Calculated properties

## trigonal C₅Si₂Ti₂V (space group No. 156), using the NbTi₂Si₂C₅ cell parameters
AM05 results
magnetization M: 0.04 μ_B/atom

## cubic MnPt₂Sb (space group No. 225)
PBEsol results
ρ_calc: 14.27 g/cm3
mean NN distance: 2.777 angstrom
cell parameter a: 6.413 angstrom
mean bond length between the Pt site and its 8 nearest neighbours: 2.777 angstrom

## tetragonal Bi₂LaMg (space group No. 139)
SevenNet-0 (machine-learned potential) results
atomic volume: 30.0 Å³/atom

## rhombohedral Be₂Cd₃Se₂Te₃ (space group No. 160)
MGGAC results
calculated minimum vertical band gap: 1.760 eV